CHCHCO* + O* -> CCHCO* + OH* on Ru (0001) / RPBE//rev-vdW-DF2 (remark: not checked against measurements) / reaction energy at infinite separation of the adsorbed species 0.50 eV
theta-CuAl$_{2}$ [I4/mcm], Al-site Ta / RPBE (remark: not checked against measurements) / algebraically smallest eigenvalue of P$_{ij}$, the elastic dipole tensor (positive if the crystal expands) -0.7 eV / intermediate eigenvalue of the elastic dipole tensor (positive for lattice expansion) -0.2 eV / largest principal value of the elastic dipole tensor (positive for lattice expansion) 0.5 eV
insertion channel of the gas-phase SiH$_{2}$ + MoF$_{5}$ reaction leading to Mo(SiH$_{2}$F)F$_{4}$ / r2SCAN-D4//ωB97X-D3(BJ) (remark: the same calculation in ωB97M-V missed its lab check on transition metals' reaction enthalpies) / 298 K reaction enthalpy -290.1 kJ mol⁻¹
otherwise H-terminated Si(110), band of the Si-H stretch of SiH bonded to three Si (2 modes per cell) at the reacting site before the step Cl* + H* → HCl(g) (at two bonded surface atoms (Ge-Cl and Ge-H)), cell area 1.3 nm² / rev-vdW-DF2 / intensity-weighted harmonic frequency ΣI_iω_i/ΣI_i 2107 cm⁻¹
beta-Si$_{3}$N$_{4}$, O-P pair (O$_{N}$–P$_{Si}$), charge -1, spin 1/2, on the N site with 3 Si at a mean 1.73 Å, about C1 symmetry, nucleus: Si with 4 N at 1.73 to 1.75 Å, 2.88 Å from the atom with the most spin / DD-PBE0 on HSE06 geometries (remark: this charge is never the stable one) / Voronoi spin population of the atom 0.016 electrons
amorphous HfO$_{2}$ surface with an OH density of 6.7 nm⁻², (cyclopentadienyl)tris(dimethylamido)hafnium adsorbed on a full inhibitor layer of hexafluoroacetylacetone (enol) (bound by Hhfac + OH* → C5HO2F6* + H2O; 2.5 per nm²), 1.19 nm² supercell, gas pressure 10 Pa / transition-state theory on optB88-vdW//r2SCAN+rVV10 (remark: not checked against measurements; one patch of a glass that a learned potential made; with estimated vibrations) / lg θ$_{eq}$ for molecular adsorption at 250 °C, with no reactions considered -6.6
FE HfO$_{2}$(001) (Pca2_1) between Si-terminated NiSi$_{2}$(001) plates with no voltage across them, 8 cation planes thick, fluorite-type NiSi2 strained to fit the film, abrupt single-domain model, polarization counted from cubic fluorite, planes counted from the interface that the polarization points away from / r2SCAN+rVV10 (remark: not checked against measurements; the electrode is strained by up to 6.7%; an electrode reconstructed) / LDOS at E$_{F}$ (cation plane 7) 0.011 per eV per cation / LDOS at E$_{F}$ (cation plane 8) 0.14 per eV per cation
amorphous SiO$_{2}$ surface with an OH density of 4.1 nm⁻², methoxo(methyl)bis(methylcyclopentadienyl)hafnium adsorbed on a full inhibitor layer of (dimethylamino)trimethylsilane (bound by SiMe3(NMe2) + H* → SiC3H9* + C2H7N; 2.8 per nm²), 1.45 nm² supercell, gas pressure 10 Pa / transition-state theory on r2SCAN+rVV10 (remark: not checked against measurements; one patch of a glass that a learned potential made; the slab has a lower form; with estimated vibrations) / lg θ$_{eq}$ for molecular adsorption at 250 °C, with no reactions considered -9.0